Calculated properties

Task: estimate the HSE06 result for alpha-VIr (-2.4% [010] uniaxial strain) (remark: without LO-TO splitting).
Answer: highest zone-center phonon frequency 395 cm⁻¹

Q: What does r2SCAN give for Rb3ZnF6 (space group P-1)?
A: The volume is 18.2 Å³ per atom.

Task: estimate the PBEsol result for Ba2Zn4Al2SiGe (space group Amm2, #38).
Answer: volume 21.0 Å³ per atom

Q: What does HSE06 give for Cs3TaO2S2 (space group Imm2) (at 1.5 GPa)?
A: The calculated band gap is 4.34 eV.

Task: estimate the PET-MAD-S 1.6 (machine-learned potential) result for La2PbSnO6 (space group R-3).
Answer: elastic constant C44 30.66 GPa, Poisson's ratio (Hill average) 0.321, longitudinal speed of sound in a polycrystal 4.390 km/s, transverse speed of sound in a polycrystal 2.254 km/s and elastic Debye temperature 298.3 K

Task: estimate the HSEsol result for Si5C (space group P3m1).
Answer: calculated band gap 0.00 eV

Q: What does LDA give for TaNi5 (space group Cmmm)?
A: The density of states within about 0.2 eV of the Fermi level is 0.791 states/eV per atom.

Task: estimate the PET-MAD-S 1.6 (machine-learned potential) result for LiMg2AlSe4 (space group I-4) (remark: without LO-TO splitting).
Answer: highest zone-center phonon frequency 383 cm⁻¹

Q: What does revTPSS give for CaIrRuGe2 (space group I-4m2, #119)?
A: The calculated band gap is 0.00 eV.

Q: What does LAK give for Tl2SBr2Cl4 (space group I4/mmm, #139) (remark: doubtful: the cell and its end members may not have kept one structure)?
A: The energy of mixing from Tl2SCl6 and Tl2SBr6 in the Fm-3m structure is 1.971 meV/atom.

Q: What does rVV10 give for Si2STeSe2 (space group Cm)?
A: The mean electron effective mass is 0.56 electron masses.

Task: estimate the HSEsol result for Ni2CuGa (space group P4/mmm, #123).
Answer: density of states within about 0.2 eV of the Fermi level 0.205 states/eV per atom

Task: estimate the SG4 result for GaAl4N2P3 (space group I-4m2, #119) ((001) plane strained biaxially by -0.8%).
Answer: energy relative to the unstrained cell 0.951 meV/atom and mean in-plane stress, positive in tension -1.205 GPa

Q: What does PBEsol give for InAl2P3 (space group I-4m2, #119) (+1% [001] uniaxial strain) (remark: without LO-TO splitting)?
A: The highest zone-center phonon frequency is 429 cm⁻¹.

Task: estimate the HSE06 result for Ca4SbTe2Cl (space group I4/mmm, #139).
Answer: calculated band gap 1.97 eV

Task: estimate the LDA (VWN) result for CdSiP2 chalcopyrite.
Answer: calculated band gap 1.24 eV
Experiment gives it a band gap of 2.2 eV.